DFT results

We ran harmonic transition-state theory on optB88-vdW//rev-vdW-DF2 on the reaction IrCp(CO)2* → Ir(cyclo[CCHCHCHCH])(CO)2* + H* on Ir(111) precovered with 5.0 O per nm² (surface cell area 1.61 nm²) (remark: the same calculation in rev-vdW-DF2 missed its lab check on clean surfaces' barriers; an adsorbate's ring lies on the surface, and has nearly left its metal; may be too fast, as any rise to the separated fragments isn't counted) and found that its log10 of the forward rate coefficient in s⁻¹ at 200 °C is 7.2, its log10 of the forward rate coefficient in s⁻¹ at 300 °C is 8.3 and its log10 of the forward rate coefficient in s⁻¹ at 400 °C is 9.1.
We ran harmonic transition-state theory on rev-vdW-DF2 on the elementary step O₂* → 2O* on Ru(0001) in the presence of 5.9 CH₃* per nm² (surface cell area 1.02 nm²) (remark: this method missed its lab check on clean surfaces' barriers; an adsorbed state may be short-lived) and found that its log10 of the forward rate coefficient in s⁻¹ at 200 °C is 12.6, its log10 of the forward rate coefficient in s⁻¹ at 300 °C is 12.7 and its log10 of the forward rate coefficient in s⁻¹ at 400 °C is 12.8.
When the reaction CH3CH2CH3* → CH3CH2CH2* + H* on Rh(100) is calculated with harmonic transition-state theory on optB88-vdW//rev-vdW-DF2 (remark: the same calculation in rev-vdW-DF2 missed its lab check on barriers), the log10 of the forward rate coefficient in s⁻¹ at 200 °C is 7.5, the log10 of the forward rate coefficient in s⁻¹ at 300 °C is 8.3, the log10 of the forward rate coefficient in s⁻¹ at 400 °C is 8.9, the common logarithm of the rate constant of the back reaction in s⁻¹ per site, at 300 °C and unit coverages is 8.4 and the log10 of the reactive sticking coefficient at 300 °C is -2.4.
We ran harmonic transition-state theory on r²SCAN+rVV10//rev-vdW-DF2 on MoO₂I₂* → MoOI₂* + O* on Mo(321) precovered with 5.4 Al/nm² (surface cell area 1.11 nm²) (remark: the same calculation in rev-vdW-DF2 missed its lab check on clean surfaces' barriers; it may split as it lands; may be too fast, as any rise to the separated fragments isn't counted) and found that its log10 of the forward rate coefficient in s⁻¹ at 200 °C is 9.4, its log10 of the forward rate coefficient in s⁻¹ at 300 °C is 10.0 and its log10 of the forward rate coefficient in s⁻¹ at 400 °C is 10.5.
We ran harmonic transition-state theory on r²SCAN+rVV10//rev-vdW-DF2 on CCCC(CF)O* dissociating to CCCC(C)O* + F* on Al/Cu-terminated η2-CuAl(001) (b < c < a) (remark: the same calculation in rev-vdW-DF2 missed its lab check on barriers; the surface itself rearranges) and found that its log10 of the forward rate coefficient in s⁻¹ at 200 °C is 12.3, its log10 of the forward rate coefficient in s⁻¹ at 300 °C is 12.5, its log10 of the forward rate coefficient in s⁻¹ at 400 °C is 12.7 and its common logarithm of the rate constant of the back reaction in s⁻¹ per site, at 300 °C and unit coverages is -8.1.